First-principles data

compound; space group; theory; theoretical band gap [eV]
ScInO2Cl2; Pmm2, #25; r2SCAN+rVV10; 3.83
Sr2MnHfO6; I4/m, #87; HSE06; 3.46